First-principles data

HfTaPd10 (C2/m) was studied in LDA (VWN) (remark: doubtful: it includes the strain energy of another functional's geometry), where its energy of mixing from TaPd5 and HfPd5 in the Cmmm structure equals -1.900 meV/atom.